{"formula": "monoclinic BaSiS3", "sg": "C2/m", "xc": "GGA-PBEsol", "mean atomic volume [Å³/atom]": 24.3}
{"formula": "monoclinic Cs2SrMg2S4", "sg": "C2/m", "case": "-1.6% biaxial strain parallel to (001)", "xc": "GGA-PBEsol", "mean atomic volume [Å³/atom]": 28.1}
{"formula": "tetragonal Zr4TiGa", "sg": "P4/mmm", "xc": "HISS", "mean atomic volume [Å³/atom]": 21.0}
{"formula": "orthorhombic AgBiSF2", "sg": "Cmcm", "xc": "GGA-PBEsol", "mean atomic volume [Å³/atom]": 19.4}